Simulation summary

r2SCAN run on Co-Pd-Al compound CoPd6Al (space group P4/mmm) (remark: not the ground state) finished: maximum spin magnetic moment on a single atom = 2.357 μ_B
PBEsol run on TlCoF6 (thallium cobalt fluoride) (space group R-3) finished: calculated Eg = 0.00 eV
HSE06 run on cubic perovskite TlNiF3 (space group Pm-3m) finished: E_f = -2.20 eV/atom
HSE06+D3(BJ) run on Ag2S3 (silver sulfide) (space group R-3m), at 5 GPa finished: calculated Eg = 0.00 eV